Task: estimate the rev-vdW-DF2 result for COOH adsorbed on Mo(321) with an I precoverage of 5.4 nm⁻² (A = 1.11 nm²).
Answer: shortest O–Mo bond length between adsorbate and surface 2.14 Å, shortest C–Mo bond length between adsorbate and surface 2.14 Å, length of the O–C bond in the adsorbed state 1.35 Å and length of the O–H bond in the adsorbed state 0.98 Å